amorphous mixed oxide of indium, gallium and zinc in the atomic proportions 1:3:6, H atom (neighbours Zn at 1.61 Å (which has 3 O), Zn at 1.80 Å (4 O); nearest O at 2.60 and 2.74 Å) at an O vacancy with one H 2.5 Å away (charge -1; as H on metal; the missing O was bonded to 1 Ga and 2 Zn; the metals nearest to the vacant site are Zn at 1.3 Å, Ga at 1.7 Å, Ga at 2.8 Å, Zn at 2.9 Å and Zn at 3.4 Å) by r²SCAN (remark: such values missed their lab check, which had only other elements; a learned potential made the glass; metals trap two of the electrons, and in HSE06 such forms are almost never as stable as charge +1) → nuclear quadrupole coupling constant C_Q of ²H 0.050 MHz, η (EFG) 0.71
amorphous In-Ga oxide (In:Ga = 1:2), H atom (of a hydroxyl; nearest O at 1.003 and 1.59 Å; its O has Ga at 1.85 Å (which has 4 O), In at 2.20 Å (6 O)) at interstitial H (charge +1; as a hydroxyl; nearest metals Ga at 2.4 Å, Ga at 2.5 Å, In at 2.6 Å, Ga at 2.9 Å and In at 3.3 Å) by HSE06 on r²SCAN geometries (remark: such values missed their lab check, which had only other elements; a learned potential made the glass; includes a lasting rearrangement of the glass) → nuclear quadrupole coupling constant C_Q of ²H 0.185 MHz, η (EFG) 0.10
amorphous indium-zinc oxide (2:1 In:Zn), H atom (neighbours Zn at 1.60 Å (which has 3 O), Zn at 1.62 Å (3 O); nearest O at 2.44 and 2.69 Å) at an O vacancy holding two H (charge 0; as two H on metals; the missing O was bonded to 1 In and 2 Zn; nearest metals Zn at 2.0 Å, In at 2.1 Å, Zn at 2.3 Å, In at 3.4 Å and In at 3.4 Å) by r²SCAN (remark: such values missed their lab check, which had only other elements; a learned potential made the glass) → nuclear quadrupole coupling constant C_Q of ²H 0.064 MHz, η (EFG) 0.73
amorphous mixed oxide of indium, gallium and zinc in the atomic proportions 1:1:4, H atom (neighbours Zn at 1.68 Å (which has 4 O), In at 1.89 Å (4 O); nearest O at 2.62 and 2.65 Å) at an O vacancy holding two H (charge 0; as two H on metals; the missing O was bonded to 2 In and 2 Zn; nearest metals In at 2.0 Å, Zn at 2.1 Å, Zn at 2.2 Å, In at 2.9 Å and Ga at 3.1 Å) by r²SCAN (remark: such values missed their lab check, which had only other elements; a learned potential made the glass) → nuclear quadrupole coupling constant C_Q of ²H 0.061 MHz, η (EFG) 0.39
amorphous Ga-Zn oxide (Ga:Zn = 2:1), H atom (neighbours Ga at 1.61 Å (which has 3 O), Ga at 1.75 Å (4 O); nearest O at 2.57 and 2.57 Å) at an O vacancy with one H 3.6 Å away (charge -1; as H on metal; the missing O was bonded to 2 Ga and 1 Zn; the metals nearest to the vacant site are Ga at 1.5 Å, Ga at 1.6 Å, Zn at 2.1 Å, Ga at 3.2 Å and Ga at 3.2 Å) by HSE06 on r²SCAN geometries (remark: such values missed their lab check, which had only other elements; a learned potential made the glass; metals trap two of the electrons; includes a lasting rearrangement of the glass) → nuclear quadrupole coupling constant C_Q of ²H 0.091 MHz, η (EFG) 0.26
amorphous indium-zinc oxide (1:3 In:Zn), H atom (neighbours In at 1.84 Å (which has 3 O), In at 1.87 Å (4 O); nearest O at 2.58 and 2.62 Å) at an O vacancy holding two H (charge 0; as two H on metals; the missing O was bonded to 3 In and 1 Zn; nearest metals In at 1.7 Å, Zn at 2.3 Å, In at 2.4 Å, In at 2.7 Å and In at 3.6 Å) by LAK on r²SCAN geometries (remark: such values missed their lab check, which had only other elements; a learned potential made the glass) → nuclear quadrupole coupling constant C_Q of ²H 0.071 MHz, η (EFG) 0.28
Ga₂O₃ (amorphous), H atom (neighbours Ga at 1.63 Å (which has 4 O), Ga at 1.78 Å (4 O); nearest O at 2.38 and 2.41 Å) at interstitial H (charge -1; as H on metal; nearest metals Ga at 1.6 Å, Ga at 1.8 Å, Ga at 2.8 Å, Ga at 2.9 Å and Ga at 3.0 Å) by LAK on r²SCAN geometries (remark: such values missed their lab check, which had only other elements; a learned potential made the glass; usually not the lowest form at this charge) → nuclear quadrupole coupling constant C_Q of ²H 0.072 MHz, η (EFG) 0.36
amorphous indium-gallium oxide (3:1 In:Ga), H atom (of a hydroxyl; nearest O at 0.979 and 1.89 Å; its O has Ga at 2.00 Å (which has 6 O), In at 2.14 Å (6 O)) at interstitial H (charge +1; as a hydroxyl; nearest metals Ga at 2.5 Å, In at 2.5 Å, Ga at 2.7 Å, In at 2.7 Å and Ga at 3.0 Å) by LAK on r²SCAN geometries (remark: such values missed their lab check, which had only other elements; a learned potential made the glass; includes a lasting rearrangement of the glass) → nuclear quadrupole coupling constant C_Q of ²H 0.248 MHz, η (EFG) 0.10
amorphous gallium-zinc oxide (5:1 Ga:Zn), H atom (neighbours Ga at 1.74 Å (which has 4 O), Ga at 1.74 Å (4 O); nearest O at 2.39 and 2.39 Å) at an O vacancy holding two H (charge 0; as two H on metals; the missing O was bonded to 3 Ga; nearest metals Ga at 1.7 Å, Ga at 1.9 Å, Ga at 2.1 Å, Zn at 2.9 Å and Ga at 3.0 Å) by LAK on r²SCAN geometries (remark: such values missed their lab check, which had only other elements; a learned potential made the glass) → nuclear quadrupole coupling constant C_Q of ²H 0.076 MHz, η (EFG) 0.06
amorphous mixed oxide of indium, gallium and zinc in the atomic proportions 5:1:3, H atom (neighbours In at 1.84 Å (which has 4 O), In at 1.89 Å (5 O); nearest O at 2.56 and 2.75 Å) at an O vacancy with one H 2.5 Å away (charge -1; as H on metal; the missing O was bonded to 2 In, 1 Ga and 1 Zn; the metals nearest to the vacant site are In at 1.8 Å, In at 1.9 Å, In at 2.7 Å, In at 3.3 Å and Ga at 3.6 Å) by r²SCAN (remark: such values missed their lab check, which had only other elements; a learned potential made the glass; it may ionize in a larger cell; metals trap two of the electrons, and in HSE06 such forms are almost never as stable as charge +1) → nuclear quadrupole coupling constant C_Q of ²H 0.077 MHz, η (EFG) 0.09
amorphous indium-gallium oxide (2:1 In:Ga), H atom (of a hydroxyl; nearest O at 0.978 and 2.07 Å; its O has Ga at 1.95 Å (which has 4 O), In at 2.33 Å (6 O), In at 2.34 Å (6 O)) at an O vacancy holding two H (charge +2; as one H on metal and a hydroxyl; the missing O was bonded to 4 In; nearest metals In at 2.1 Å, In at 2.2 Å, In at 2.5 Å, In at 2.6 Å and Ga at 3.6 Å) by LAK on r²SCAN geometries (remark: such values missed their lab check, which had only other elements; a learned potential made the glass) → nuclear quadrupole coupling constant C_Q of ²H 0.260 MHz, η (EFG) 0.06
amorphous In-Ga-Zn oxide (In:Ga:Zn = 2:3:1), H atom (neighbours Ga at 1.62 Å (which has 3 O), In at 2.08 Å (5 O); nearest O at 2.61 and 2.65 Å) at an O vacancy with one H 3.4 Å away (charge -1; as H on metal; the missing O was bonded to 2 In, 1 Ga and 1 Zn; the metals nearest to the vacant site are In at 1.5 Å, In at 1.8 Å, In at 2.6 Å, In at 2.8 Å and Ga at 3.4 Å) by r²SCAN (remark: such values missed their lab check, which had only other elements; a learned potential made the glass; metals trap two of the electrons, and in HSE06 such forms are almost never as stable as charge +1) → nuclear quadrupole coupling constant C_Q of ²H 0.078 MHz, η (EFG) 0.10
amorphous In-Ga oxide (In:Ga = 1:5), H atom (neighbours Ga at 1.62 Å (which has 3 O), In at 2.19 Å (5 O); nearest O at 2.57 and 2.75 Å) at an O vacancy holding one H (charge +1; as H on metal; the missing O was bonded to 1 In and 2 Ga; nearest metals Ga at 1.9 Å, Ga at 2.1 Å, In at 2.2 Å, Ga at 3.6 Å and Ga at 3.6 Å) by r²SCAN (remark: such values missed their lab check, which had only other elements; a learned potential made the glass) → nuclear quadrupole coupling constant C_Q of ²H 0.067 MHz, η (EFG) 0.24
amorphous In-Zn oxide (In:Zn = 1:1), H atom (of a hydroxyl; nearest O at 0.972 and 1.94 Å; its O has Zn at 2.06 Å (which has 5 O), Zn at 2.14 Å (6 O), In at 2.18 Å (6 O)) at interstitial H (charge +1; as a hydroxyl; nearest metals Zn at 2.5 Å, Zn at 2.5 Å, Zn at 2.5 Å, In at 2.7 Å and In at 2.8 Å) by LAK on r²SCAN geometries (remark: such values missed their lab check, which had only other elements; a learned potential made the glass; includes a lasting rearrangement of the glass) → nuclear quadrupole coupling constant C_Q of ²H 0.268 MHz, η (EFG) 0.01
amorphous mixed oxide of indium, gallium and zinc in the atomic proportions 2:1:2, H atom (of a hydroxyl; nearest O at 1.000 and 1.67 Å; its O has Ga at 2.00 Å (which has 5 O), In at 2.13 Å (5 O), In at 2.47 Å (5 O)) at interstitial H (charge +1; as a hydroxyl; nearest metals Zn at 2.5 Å, Ga at 2.5 Å, Zn at 2.5 Å, In at 2.7 Å and In at 2.7 Å) by r²SCAN (remark: such values missed their lab check, which had only other elements; a learned potential made the glass; includes a lasting rearrangement of the glass) → nuclear quadrupole coupling constant C_Q of ²H 0.194 MHz, η (EFG) 0.05
amorphous gallium-zinc oxide (1:5 Ga:Zn), H atom (of a hydroxyl; nearest O at 0.971 and 2.17 Å; its O has Ga at 1.87 Å (which has 4 O), Zn at 2.16 Å (5 O)) at interstitial H (charge -1; as a hydroxyl; nearest metals Ga at 2.3 Å, Zn at 2.6 Å, Zn at 2.7 Å, Ga at 2.7 Å and Ga at 3.4 Å) by r²SCAN (remark: such values missed their lab check, which had only other elements; a learned potential made the glass; metals trap two of the electrons, and in HSE06 such forms are almost never as stable as charge +1) → nuclear quadrupole coupling constant C_Q of ²H 0.283 MHz, η (EFG) 0.05
amorphous gallium-zinc oxide (1:1 Ga:Zn), H atom (neighbours Zn at 1.67 Å (which has 4 O), Zn at 1.68 Å (3 O); nearest O at 2.90 and 2.95 Å) at an O vacancy holding one H (charge +1; as H on metal; the missing O was bonded to 1 Ga and 2 Zn; nearest metals Zn at 1.7 Å, Zn at 2.0 Å, Ga at 2.9 Å, Ga at 3.0 Å and Ga at 3.4 Å) by r²SCAN (remark: such values missed their lab check, which had only other elements; a learned potential made the glass) → nuclear quadrupole coupling constant C_Q of ²H 0.064 MHz, η (EFG) 0.38
amorphous In-Ga-Zn oxide (In:Ga:Zn = 2:1:1), H atom (of a hydroxyl; nearest O at 0.982 and 1.80 Å; its O has In at 2.08 Å (which has 6 O), In at 2.29 Å (6 O), In at 2.51 Å (7 O)) at interstitial H (charge +1; as a hydroxyl; nearest metals Zn at 2.5 Å, In at 2.5 Å, Ga at 2.7 Å, In at 2.7 Å and In at 2.9 Å) by HSE06 on r²SCAN geometries (remark: such values missed their lab check, which had only other elements; a learned potential made the glass; includes a lasting rearrangement of the glass) → nuclear quadrupole coupling constant C_Q of ²H 0.239 MHz, η (EFG) 0.08
amorphous mixed oxide of indium, gallium and zinc in the atomic proportions 4:1:1, H atom (neighbours Ga at 1.64 Å (which has 3 O), In at 1.98 Å (5 O); nearest O at 2.52 and 2.55 Å) at interstitial H (charge -1; as H on metal; nearest metals Ga at 1.6 Å, In at 2.0 Å, In at 3.1 Å, In at 3.3 Å and In at 3.4 Å) by r²SCAN (remark: such values missed their lab check, which had only other elements; a learned potential made the glass; usually not the lowest form at this charge; includes a lasting rearrangement of the glass) → nuclear quadrupole coupling constant C_Q of ²H 0.077 MHz, η (EFG) 0.12
amorphous indium-zinc oxide (1:2 In:Zn), H atom (neighbours Zn at 1.60 Å (which has 3 O), Zn at 1.71 Å (3 O); nearest O at 2.63 and 2.75 Å) at an O vacancy holding one H (charge -1; as H on metal; the missing O was bonded to 1 In and 3 Zn; nearest metals Zn at 1.9 Å, Zn at 2.1 Å, In at 2.3 Å, Zn at 2.4 Å and Zn at 2.8 Å) by LAK on r²SCAN geometries (remark: such values missed their lab check, which had only other elements; a learned potential made the glass; it may ionize in a larger cell; metals trap two of the electrons, and in HSE06 such forms are almost never as stable as charge +1) → nuclear quadrupole coupling constant C_Q of ²H 0.064 MHz, η (EFG) 0.42
InGaZnO₄ quenched into the amorphous state at 3 K ps⁻¹, H atom (neighbours Ga at 1.56 Å (which has 3 O); nearest O at 2.66 and 2.68 Å) at an O vacancy holding one H (charge -1; as H on metal; the missing O was bonded to 3 Ga; nearest metals Ga at 1.7 Å, Ga at 2.0 Å, Ga at 2.2 Å, Ga at 3.0 Å and Zn at 3.3 Å) by HSE06 on r²SCAN geometries (remark: such values missed their lab check, which had only other elements; a learned potential made the glass; metals trap two of the electrons, and in HSE06 such forms are almost never as stable as charge +1) → nuclear quadrupole coupling constant C_Q of ²H 0.085 MHz, η (EFG) 0.04
amorphous mixed oxide of indium, gallium and zinc in the atomic proportions 1:3:2, H atom (of a hydroxyl; nearest O at 0.970 and 1.96 Å; its O has Zn at 2.05 Å (which has 4 O), Zn at 2.15 Å (4 O), In at 2.30 Å (5 O)) at interstitial H (charge -1; as a hydroxyl; nearest metals Zn at 2.6 Å, Zn at 2.7 Å, Ga at 2.7 Å, In at 2.8 Å and Ga at 2.9 Å) by r²SCAN (remark: such values missed their lab check, which had only other elements; a learned potential made the glass; metals trap two of the electrons, and in HSE06 such forms are almost never as stable as charge +1) → nuclear quadrupole coupling constant C_Q of ²H 0.279 MHz, η (EFG) 0.06
amorphous mixed oxide of indium, gallium and zinc in the atomic proportions 1:1:2, H atom (neighbours Zn at 1.68 Å (which has 3 O), In at 1.91 Å (5 O); nearest O at 2.66 and 2.75 Å) at an O vacancy holding two H (charge 0; as two H on metals; the missing O was bonded to 2 In and 2 Zn; nearest metals Zn at 1.8 Å, In at 2.2 Å, In at 2.4 Å, Zn at 2.6 Å and Ga at 3.3 Å) by LAK on r²SCAN geometries (remark: such values missed their lab check, which had only other elements; a learned potential made the glass) → nuclear quadrupole coupling constant C_Q of ²H 0.055 MHz, η (EFG) 0.50
amorphous mixed oxide of indium, gallium and zinc in the atomic proportions 5:1:6, H atom (of a hydroxyl; nearest O at 1.003 and 1.59 Å; its O has In at 2.14 Å (which has 5 O), In at 2.18 Å (6 O), In at 2.59 Å (6 O)) at interstitial H (charge -1; as a hydroxyl; nearest metals In at 2.6 Å, In at 2.6 Å, In at 2.6 Å, Ga at 2.7 Å and Zn at 2.9 Å) by r²SCAN (remark: such values missed their lab check, which had only other elements; a learned potential made the glass; it may ionize in a larger cell; metals trap two of the electrons, and in HSE06 such forms are almost never as stable as charge +1; includes a lasting rearrangement of the glass) → nuclear quadrupole coupling constant C_Q of ²H 0.183 MHz, η (EFG) 0.06